Calculated properties

Q: What does PBEsol give for a (0001)-oriented film of Ti3Pb (about 10 Å thick, with In for the outermost Pb)?
A: The mean nearest-neighbour (NN) spacing is 2.785 Å, the thickness t measured between outermost atomic centres is 7.480 Å and the nearest-neighbour distance from a substitution site to the rest of the slab is 2.967 Å.